Q: What does DFT (r2SCAN) give for a neutral V_O center (site 1 of 2) in NiCr2TiO6 (R3, No. 146) (cell size N_atoms = 40)?
A: The total spin magnetic moment of the cell is 16 μ_B and the maximum site-projected spin moment is 2.682 μ_B.

Q: What does DFT-PBEsol give for an In_Ag center in Ni3AgCu4 (Pmm2, No. 25) (1 in every 4 substituted)?
A: The D(E) averaged from about 0.4 eV below to about 0.4 eV above E_F is 0.910 states/eV per atom, the total spin magnetic moment of the cell is 0.000 μ_B and the maximum site-projected spin moment is 0.000 μ_B.

Task: estimate the DFT-PBEsol result for a (001)-oriented surface of WPt3Ni (C2/c, No. 15) (8.8 Å thick film).
Answer: surface energy σ 2.30 J/m²

Q: What does DFT-PBEsol give for the (110) surface of LiTaCoAl (F-43m) (16.6 Å film)?
A: The surface energy σ is 2.38 J/m².

Q: What does DFT (LDA) give for the (100) surface of BaMgAg (I4/mmm) (11.8 Å film)?
A: The vacuum work function is 3.06 eV.

Q: What does hybrid DFT (HSE06) give for a (0001)-oriented surface of Co3Ga2Al2 (R-3m, No. 166) (6.4 Å thick film)?
A: The computed band gap E_g is 0.00 eV.

Task: estimate the DFT-PBEsol result for a Re_Pd center in cubic PdSe2 (1 in every 8 substituted).
Answer: D(E) averaged from about 0.4 eV below to about 0.4 eV above E_F 0.554 states/eV per atom

Task: estimate the DFT-PBEsol result for CuMnGaS3 (P1, No. 1).
Answer: a 3.767 Å, unit-cell parameter b 5.360 Å, lattice constant c 6.529 Å, crystallographic density D_x 4.136 g cm⁻³, mean nearest-neighbour distance 2.276 Å and average distance between S and its 4 nearest neighbours 2.313 Å